crystal	symmetry	case	measured	method	remark	result
tellurium–iodine neutral-atom pair in isolation	-	ΔE = E_pair − ΣE_atom, lowest electronic state identified	-	scalar-relativistic MP2	not checked against measurements	interaction potential at an internuclear distance of 2.4 Å -1.665 eV
bixbyite In2O3	-	Ag_In defect, 1×10²⁰ cm⁻³ of neutral defects at In(C2) sites, BTE-RTA at 300 K	-	r2SCAN + T-matrix and Boltzmann transport	this method missed its lab check; the change in the bonds probably reaches beyond the atoms calculated	frequency below which phonons carry 50% of the heat 1.5 THz; phonon MFP Λ at κ_cum/κL = 50% 120 nm
an O vacancy with added H near the interface of amorphous Al2O3 on bixbyite In2O3(001)	-	2.4 Å into the bixbyite In2O3 from interface 1	-	HSE06	one site in one model; not checked against measurements	binding energy (positive if bound) relative to interstitial H 7.3 Å into the bixbyite In2O3 (Fermi level at the CBM of bixbyite In2O3) 0.22 eV
gaseous GaH2(OH)	-	-	-	PBE0-D3(BJ)	-	d_Ga-H (central atom-ligand bond) 1.540 Å; d_Ga-O (central atom-ligand bond) 1.781 Å; intrinsic atomic orbital charge on the central Ga 0.78 e; q(Ga) of the central atom from Bader analysis 1.39 e
dissociation step C2_ads → 2 C_ads on Ir(111)	-	-	-	RPBE//rev-vdW-DF2	-	Ea from the adsorbed reactant 0.97 eV
one Ag adatom on freestanding perfect 1H-MoS2 monolayer with the in-plane lattice expanded by 2% biaxially	-	-	-	rev-vdW-DF2 on r2SCAN+rVV10 geometries	the same calculation in r2SCAN+rVV10 missed its lab check	maximum binding energy over all sites, relative to the free atom (positive = bound) 0.56 eV; energy at the top of the pass-through barrier, relative to the atom far from the sheet 4.15 eV
dissociation of adsorbed cyclo[CH2CH2CH2CH2CH] into cyclo[CH2CH2CH2CHCH]* and H* on N/Ti-terminated TiN(100)	-	-	-	optB88-vdW//rev-vdW-DF2	the same calculation in rev-vdW-DF2 missed its lab check	Ea from the adsorbed reactant 1.08 eV
surface reaction HCHO_ads → HCO_ads + H_ads on NiAl(110), Al/Ni termination	-	-	-	r2SCAN+rVV10//rev-vdW-DF2	not checked against measurements	ΔE of reaction with adsorbates at infinite separation 0.12 eV
reaction Al(EtCp)Cl* → Al(EtCp)* + Cl* on Al/Ir-terminated IrAl(110)	-	-	-	rev-vdW-DF2	-	Al-Cl separation at the saddle point for the dissociating bond 3.31 Å; ν_imag of the transition state (magnitude, slab frozen) 84 1/cm; net atomic Bader charges summed over the adsorbate in the transition state 0.04 e; ZPE correction to the forward barrier -0.04 eV
a-HfO2 with a surface OH coverage of 6.7 per nm²	-	reaction [C5H7O2]* + MoCl5 → Cl* + [C5H7O2]MoCl4* at a full inhibitor layer of acetylacetone (enol) (bound by Hacac + OH* → C5H7O2* + H2O; 3.3 per nm²), simulation cell cross-section 1.19 nm²	-	r2SCAN+rVV10	one patch of a glass that a learned potential made	q_Bader of the reacting Hf atom at the transition state 2.70 e
F-terminated Si0.5Ge0.5(100)-(2×1) with one F per dimer atom	-	etch step (*Ge)(*GeF)(*Si)SiF + HF(g) → (*Ge)(*GeF)SiF2 + *SiH (HF breaking the Si-Si back bond), attack on the 2.35 Å bond of Si, initial distances to F, Si, Ge and Ge of 1.59, 2.35, 2.39 and 2.47 Å respectively, 1.22 nm² slab cell	-	transition-state theory on HSE06-D3(BJ)//r2SCAN+rVV10 with a ωB97M-V cluster correction	r2SCAN+rVV10 missed its lab check on barriers; one random arrangement of the alloy	log₁₀[r(1 Torr, 25 °C)/s⁻¹] for reaction from the gas phase (r per free site) -18.4; log₁₀[r(1 Torr, 250 °C)/s⁻¹] for reaction from the gas phase (r per free site) -9.3; log₁₀[r(1 Torr, 600 °C)/s⁻¹] for reaction from the gas phase (r per free site) -4.4; log10 of the rate constant in s⁻¹ for passage from the adsorbed state through the TS at 25 °C -16.2; log10 of the rate constant in s⁻¹ for passage from the adsorbed state through the TS at 250 °C -3.9; log10 of the rate constant in s⁻¹ for passage from the adsorbed state through the TS at 600 °C 2.7
oxidative addition reaction IrCl(CO)2 + NH3 → IrH(NH2)Cl(CO)2 in the gas phase	-	-	-	ωB97X-D3(BJ)	-	d(N–H) of the broken bond in the product 3.03 Å; product Mayer bond order for the broken nitrogen–hydrogen bond 0.06; length of the new iridium–nitrogen bond in the reaction product 1.93 Å; Ir–N Mayer bond order in the product (new bond) 1.03; length of the new iridium–hydrogen bond in the reaction product 1.56 Å; Ir–H Mayer bond order in the product (new bond) 0.89
an extra In atom in amorphous SiO2 of low density	-	charge +2, Fermi level at mid-gap, mean over cells' lowest sites	-	PBEsol on r2SCAN geometries	not checked against measurements; the glass is a bond-switching model	solution energy relative to bulk In 4.18 eV; dissolution energy with respect to a free In atom 1.45 eV
the reaction cyclo[CH2CH2CH2CH2CH2]* → cyclo[CH2CH2CH2CH2CH]* + H* on Si-terminated tetragonal MoSi2(112)	-	-	-	optB88-vdW//rev-vdW-DF2	not checked against measurements	ΔE of reaction with adsorbates at infinite separation -0.80 eV
Mo(110)-(2×1)-O (θ = 1/2, 3-fold hollow sites)	-	C atom (in C11H13Hf; bonded to 3 H and Hf) of reacted HfCp2Me2 (split into C11H13Hf (on O) and CH3 (on Mo)), adsorbed at an areal density of 0.89/nm²	-	r2SCAN ΔSCF on r2SCAN+rVV10 geometries	its lab check passed, but had no case like this; other products may be lower	binding energy Eb of the carbon 1s level with respect to the Fermi energy after calibration to one experimental line 282.72 eV
amorphous mixed oxide of indium, gallium and zinc in the atomic proportions 1:1:2	-	O atom (bonded to 3 In and 1 Zn; 2.73 Å from the defect) at interstitial H (charge -1; as H on metal; nearest metals Zn at 1.7 Å, In at 1.9 Å, Zn at 2.7 Å, Ga at 2.9 Å and Zn at 3.4 Å)	-	r2SCAN	such values missed their lab check; a learned potential made the glass; usually not the lowest form at this charge; includes a lasting rearrangement of the glass	¹⁷O NMR quadrupolar coupling parameter C_Q -1.36 MHz; ηQ 0.75
aqueous cleavage of the Si-O bond of Si(OPO(OH)2)(OSiH3)2-OSiH3 (a cluster model of SiO2) by acid hydrolysis with H3O⁺	-	associative pathway, 3 additional explicit waters, etchant concentration 1 mol/L	-	ωB97M-V/SMD//B3LYP-D4	this method missed its lab check; probably too high, as the hydronium must stay beside the bond	ΔEel(separated reactants → product complex) -40.4 kJ mol⁻¹
zinc-blende AsB	-	Ta_i defect	-	r2SCAN with HSE06 band edges	a lower state may be missing; spin-orbit coupling matters here, and is left out; less sure for a partly filled d or f shell; a charge may not be stable	double donor level (2+/+) above Ev 0.10 eV; double donor level (2+/+) below Ec 1.72 eV
aqueous [Co(C4H4O6)(H2O)3]	-	octahedral, quartet, ligand bound by 1 alcohol OH and 2 carboxyl O, protonated at alcohol O and coordinated alcohol O; ligand, in any protonation state: L-tartrate	-	B3LYP-D4/C-PCM with no outer waters	-	highest vibrational wavenumber in the harmonic approximation 3830 1/cm
Ta2N	P-31m	W migration by the vacancy mechanism, on Ta's site, paired with a vacancy of Ta	-	PBEsol on r2SCAN geometries	the same calculation in r2SCAN missed its lab check	Q at fixed vacancy concentration 3.61 eV
the gas-phase reaction As(OiPr)3 → As(OH)(OiPr)2 + propene	-	-	-	r2SCAN-D4//PBE0-D3(BJ)	not checked against measurements	reaction enthalpy at 298 K 64.4 kJ mol⁻¹
orthorhombic PtSi	Pnma	(100) surface, outer planes as cut: Si/Si/Pt/Pt at depths of 0.0/0.8/1.8/1.9 Å, axes: 5.7 × 3.6 × 6.0 Å	PtSi (Pnma): work function = 5.4 eV (approximate mid-value of reported values)	rev-vdW-DF2	not checked against measurements	vacuum work function 5.15 eV
gas-phase dissociative ionization e⁻ + AlMe3(py) → AlMe3 + pyridine⁺ + 2 e⁻	-	py: pyridine	-	r2SCAN-D4//ωB97X-D3(BJ)	not checked against measurements	0 K thermochemical limit for the reaction 9.95 eV
amorphous InGaZnO4 (cooled at 3 K/ps)	-	O atom (bonded to 2 Ga and 1 Zn; 3.48 Å from the defect) at an O vacancy (charge +2; the missing O was bonded to 1 In and 2 Ga; nearest metals Ga at 2.2 Å, In at 2.5 Å, Ga at 2.7 Å, Ga at 3.2 Å and In at 3.7 Å)	-	r2SCAN	not checked against measurements; a learned potential made the glass; includes a lasting rearrangement of the glass; without the cell's charged background, about 0.2 eV higher per unit of positive charge; with the core hole its sign may differ	O 1s XPS binding energy shift (initial-state approximation) referenced to the mean of all O sites in the defect-free film 0.61 eV; initial-state oxygen 1s core-electron binding energy minus that of the same atom without the defect 0.44 eV
HfO2 on Si(110) with an interfacial SiO2 layer	-	Si atom (bonded to 4 O at 1.60 to 1.64 Å; 4.0 Å from the defect's centre; 1.4 Å into the amorphous SiO2 from the Si/SiO2 interface at the channel's upper face) at a Si dangling bond (backed by three Si, a centre of the Pb family) (charge 0; spin moment 1 μB; 0.9 Å into the Si from the Si/SiO2 interface at the channel's upper face) in a stack	-	r2SCAN ΔSCF on HSE06 geometries	atoms' shifts narrowly missed their lab check; one small model of the interface; the mean of any spin-split line; the frozen core made Si's shifts 12% too large in test molecules	ΔBE (Si 2p, same atom, with defect minus without) 0.06 eV
gas-phase abstraction Mo(N(CH3)2)4 + OH → Mo(CH3NCH2)(N(CH3)2)3 + H2O	-	-	-	ωB97X-D3(BJ)	spin-contaminated	entropy of activation at 298 K and 1 bar (doublet pathway, from separated reactants) -155.3 J/(mol K); ΔZPVE from the separated reactants to the doublet TS 4.2 kJ mol⁻¹
gas-phase ion-pair formation e⁻ + GeMe2(NH2) → GeMe2⁺ + NH2⁻ + e⁻	-	-	-	r2SCAN-D4//ωB97X-D3(BJ)	not checked against measurements	0 K thermochemical limit for the reaction 9.78 eV
gaseous NbF4	-	name: niobium tetrafluoride	-	ωB97M-V//ωB97X-D3(BJ)	-	contribution of niobium 4d atomic orbitals to the molecular orbital that loses an electron on vertical ionization 67 %; contribution of fluorine 2p atomic orbitals to the molecular orbital that loses an electron on vertical ionization 18 %; contribution of niobium 5s atomic orbitals to the molecular orbital that loses an electron on vertical ionization 7 %; proportion of the orbital vacated on vertical ionisation lying outside the occupied shells of the free atoms 8 %; rms radius of the hole orbital for vertical ionization 1.3 Å
the reaction Ti(C6H6)2* → Ti(cyclo[CCHCHCHCHCH])(C6H6)* + H* on Si-terminated C54-TiSi2(111) precovered with 15.4 Si per nm²	-	1.82 nm² cell	-	r2SCAN+rVV10//rev-vdW-DF2	the same calculation in rev-vdW-DF2 missed its lab check on clean surfaces' barriers; the barrier may be too high, as the path starts above the reactants' lowest state; the layer is metastable; the barrier may be too low, as DFT didn't follow the whole path; it binds differently on the clean surface; the clean surface's cell may differ in width	ETS(covered) − ETS(clean), both relative to the gas phase -0.35 eV
wurtzite GaN with Gd on 4.17% of the cation sites	-	stress-free, one quasi-random Ga46Gd2N48 cell, single domain	-	r2SCAN+rVV10	not checked against measurements	elastic stiffness coefficient c11 (Voigt notation) 340 GPa; elastic stiffness coefficient c12 (Voigt notation) 135 GPa; elastic stiffness coefficient c13 (Voigt notation) 104 GPa; elastic stiffness coefficient c33 (Voigt notation) 369 GPa; elastic stiffness coefficient c44 (Voigt notation) 89 GPa
gaseous Pt(MeCp)(CH3)2Cl	-	-	-	ωB97X-D3(BJ)	-	permanent dipole moment 5.04 D
amorphous In-Ga-Zn oxide (In:Ga:Zn = 5:1:3)	-	Ga atom (bonded to 4 O; 3.77 Å from the defect) at an O vacancy (charge +2; the missing O was bonded to 2 In, 1 Ga and 1 Zn; nearest metals In at 2.3 Å, In at 2.3 Å, Zn at 2.5 Å, Ga at 2.9 Å and In at 3.3 Å)	-	HSE06 on r2SCAN geometries	such values missed their lab check; a learned potential made the glass; the structure isn't a minimum in HSE06; includes a lasting rearrangement of the glass; the sign means little, as η is near 1	⁷¹Ga C_Q -18.7 MHz